Computed values

sanmartinite (ZnWO₄), -1% uniaxial strain parallel to [010] | DFT-r2SCAN | strain energy E_s 0.523 meV per atom | σ_uniaxial (tensile > 0) -1.543 GPa
B2 PdAl, (001) plane strained biaxially by +2.4%, remaining dimensions unchanged | EAM (force field) | strain energy E_s 9.053 meV per atom | ⟨σ_∥⟩ (tension positive) 3.761 GPa